formula; space group; case; functional; remark; result; experimental value
Cs16TlAg7Nd8Br48; Fm-3m; -; HSEsol; 4f moments left out; net magnetic moment 0.00 μB per atom; -
Cu2MgSiSe2S2; C2; -; r²SCAN; -; formation energy -0.74 eV per atom; -
Zr5BN4; I4/m; (001) surface; r²SCAN; on (001), O next to Zr, H to B and Zr; "barrier to splitting adsorbed H2O in r2SCAN 0.25 eV; transition-state energy for splitting H2O in r2SCAN -0.51 eV; energy of H2O's fragments side by side in r2SCAN -1.68 eV"; -
trigonal Mn5Co6Al; P-3m1; -; r²SCAN; -; volume 11.4 Å³ per atom; -
tetragonal Y2SiTe; I41/amd; (101) surface plane; r²SCAN; -; surface energy 0.73 J/m²; -
orthorhombic Tl2Cu2SnTe4; Fmm2; -; HSE; -; calculated least direct gap 0.93 eV; -
orthorhombic Cu2GeTeS2; Imm2; -; r²SCAN; -; electronic permittivity by r2SCAN 11.15; -
Rb2Ga4O7; P-31m; -; HSE; -; calculated band gap 4.74 eV; -
monoclinic GaSiO3; C2/c; -; r²SCAN; -; volume 11.2 Å³ per atom; -
wurtzite GaN; P63mc; carbon incorporated on the nitrogen sublattice (C_N); r²SCAN+rVV10, against HSE06's band edges; -; "dopant acceptor level above the valence-band top 0.96 eV; defect's deepest level, from the nearer band edge 0.96 eV"; -
rhombohedral K4CdCl6; R-3c; -; r²SCAN+rVV10; -; "density 2.61 g/cm³; energy above competing phases -7 meV/atom; cohesive energy 3.25 eV/atom"; density = 2.655 g/cm³ (single crystal, 293 K, flotation)
cubic Na3VSe4; I-43m; -; r²SCAN; -; formation energy -1.08 eV per atom; -
AuCu3-type YTl3; Pm-3m; (211) surface plane; r²SCAN; -; surface energy 0.66 J/m²; -
ZnFe2O4; Imma; -; r²SCAN+U; -; "largest atomic moment 3.96 μB; magnetisation 0.00 T; lead of parallel spins over the best other order -200 meV per magnetic atom"; "ZnFe2O4 (Fd-3m): ordered moment = 4 μB (for Fe, 4.2 K); ZnFe2O4 (spinel, Fd-3m): saturation magnetisation = 0.197 T (film, nanostructure, sputtered, annealed 400 C in air, nanocrystalline, cation-disordered, field in plane)"
Ta2Nb5; I4/mmm; -; a learned potential, on slabs that it relaxed and DFT didn't; -; "mean surface energy of the equilibrium shape, from slabs that a learned potential relaxed and DFT didn't 2.67 J/m²; share of the equilibrium shape on its main form of face, from slabs that a learned potential relaxed and DFT didn't 38.4 %; flatness of the equilibrium shape, from slabs that a learned potential relaxed and DFT didn't 1.01; elongation of the equilibrium shape, from slabs that a learned potential relaxed and DFT didn't 1; sphericity of the equilibrium shape, from slabs that a learned potential relaxed and DFT didn't 0.96"; -
kesterite Ag2ZnSiSe4; -; -; r²SCAN+rVV10; -; share of the equilibrium shape on {001} 0.0 %; -
Tb2In3Sn3; Pmmm; -; r²SCAN+rVV10; 4f moments left out; net magnetic moment 0.00 μB per atom; -
RbAg4Sb2; R-3m; (0001) surface; r²SCAN; -; surface energy 0.35 J/m²; -
trigonal Pr2LuBi3; P-3m1; (10-12) surface plane; r²SCAN+rVV10; -; surface energy 0.68 J/m²; -
rhombohedral HfZr3C2; R-3m; (0001) surface plane; r²SCAN; -; surface energy 1.66 J/m²; -
monoclinic Sn4TeS3; Pm; -; optB86b-vdW; -; net magnetic moment 0.00 μB per atom; -
trigonal CdSb2O6; P-31m; -; py-sc-fermi, on r²SCAN's energies with HSE06's band edges; -; "Fermi level at 700 K, above the valence-band top 1.93 eV; log10 of the free holes per cm³ at 700 K 7.7"; -
orthorhombic CuZn3InS5; C2221; -; HSE; -; calculated least direct gap 2.02 eV; -
LaCu3Ru4O12; Im-3; -; r²SCAN; with most of the surface rearranged; "elongation of the equilibrium shape 1; flatness of the equilibrium shape 1; mean surface energy of the equilibrium shape 1.506 J/m²; formation energy of a 5 nm particle -1.256 eV per atom; sphericity of the equilibrium shape 0.98"; -